Simulation summary

* Al0.4375Ga0.5625N/AlN on GaN(0001): HSE06+SOC (remark: this method failed a lab check: barrier for holes) hole barrier from Al0.4375Ga0.5625N into AlN 0.214 eV
* interface of CdSTe (Te fraction 0.25) with InGaAs (In fraction 0.6875), strained to InP (110): HSE06+SOC hole barrier from CdS0.75Te0.25 into In0.6875Ga0.3125As -0.705 eV, computed Eg(CdS0.75Te0.25) 1.38 eV, computed Eg(In0.6875Ga0.3125As) 0.500 eV
* interface of K0.5Ag0.5TaO3 with PbTiO3, strained to SrTiO3 (001): a dielectric-dependent hybrid+SOC hole barrier from K0.5Ag0.5TaO3 into PbTiO3 -0.826 eV, computed Eg(K0.5Ag0.5TaO3) 3.50 eV, computed Eg(PbTiO3) 2.41 eV
* interface of K0.5Ag0.5NbO3 with BiScO3, strained to AgNbO3 (001): a dielectric-dependent hybrid+SOC hole barrier from K0.5Ag0.5NbO3 into BiScO3 -0.636 eV, computed Eg(K0.5Ag0.5NbO3) 2.68 eV, computed Eg(BiScO3) 3.61 eV
* interface of β-Al0.75In0.25GaO3 with β-Ga2O3, strained to β-AlGaO3 (010): a dielectric-dependent hybrid+SOC (remark: this method failed a lab check: barrier for holes) hole barrier from β-Al0.75In0.25GaO3 into β-Ga2O3 0.0838 eV
* interface of β-(Al0.375Ga0.625)2O3 with β-Al0.75In0.25GaO3, strained to β-(Al0.375Ga0.625)2O3 (−201): a dielectric-dependent hybrid+SOC (remark: this method failed a lab check: barrier for holes) hole barrier from β-(Al0.375Ga0.625)2O3 into β-Al0.75In0.25GaO3 -0.225 eV
* interface of InP with Hg0.25Cd0.1875Mg0.5625S, strained to InP (110): HSE06+SOC hole barrier from InP into Hg0.25Cd0.1875Mg0.5625S 1.13 eV, computed Eg(InP) 1.38 eV, computed Eg(Hg0.25Cd0.1875Mg0.5625S) 2.39 eV
* interface of K0.5Na0.5TaO3 with BaSnO3, strained to PrScO3 (001): a dielectric-dependent hybrid+SOC hole barrier from K0.5Na0.5TaO3 into BaSnO3 0.358 eV, computed Eg(K0.5Na0.5TaO3) 3.76 eV, computed Eg(BaSnO3) 3.55 eV